First-principles data

rhombohedral Ga$_{2}$MgSe$_{2}$Br$_{2}$ [R$\bar{3}$m], temperature: 300 by r2SCAN+rVV10 => r2SCAN BTE lattice thermal conductivity along c at 300 K 0.69 W/mK
Mg3ZnO4 [Pm-3m], temperature: 300, grain: 20 by r2SCAN meta-GGA => r2SCAN BTE lattice thermal conductivity along c at 300 K 23.26 W/mK
orthorhombic In$_{4}$Se$_{3}$ (tetraindium triselenide) [Pnnm], temperature: 300 by r2SCAN meta-GGA => r2SCAN BTE lattice thermal conductivity along c at 300 K 1.08 W/mK; vs experimental value: thermal conductivity = 1 W/(m K) (polycrystal, 298 K, spark plasma sintered, micron-sized grains)
rhombohedral PbIn$_{3}$Ni$_{4}$Zr$_{4}$Li$_{3}$ [R3m], temperature: 300 by r2SCAN meta-GGA => r2SCAN BTE lattice thermal conductivity along c at 300 K 6.03 W/mK
tetragonal AlHg$_{2}$CuTe$_{4}$ [I$\bar{4}$], temperature: 300 by r2SCAN meta-GGA => r2SCAN BTE lattice thermal conductivity along c at 300 K 1.17 W/mK
rhombohedral AlGaO$_{3}$ [R3c], temperature: 300 by r2SCAN meta-GGA => r2SCAN BTE lattice thermal conductivity along c at 300 K 19.10 W/mK
tetragonal PdBe$_{2}$S$_{3}$ [P4$_{2}$/mmc], temperature: 300 by r2SCAN meta-GGA => r2SCAN BTE lattice thermal conductivity along c at 300 K 17.19 W/mK, lattice thermal conductivity enhancement on isotopic purification at 300 K (r2SCAN) 8.7 %
orthorhombic HfSr$_{2}$Se$_{4}$ [Pbam], temperature: 300 by r2SCAN+rVV10 => r2SCAN BTE lattice thermal conductivity along c at 300 K 2.49 W/mK
CsHg2AlTe4 [P3121], temperature: 300 by r2SCAN meta-GGA => r2SCAN BTE lattice thermal conductivity along c at 300 K 0.18 W/mK
Mg2Zr5O12 [P-1], temperature: 300 by r2SCAN meta-GGA => r2SCAN BTE lattice thermal conductivity along c at 300 K 3.46 W/mK
bixbyite lutetia, temperature: 300 by r2SCAN meta-GGA => r2SCAN BTE lattice thermal conductivity along c at 300 K 13.81 W/mK; vs experimental value: thermal conductivity = 12.5 W/(m K) (cubic)
triclinic Mo$_{2}$TaLa$_{2}$TlO$_{12}$ [P$\bar{1}$], temperature: 300 by r2SCAN meta-GGA => r2SCAN BTE lattice thermal conductivity along c at 300 K 0.58 W/mK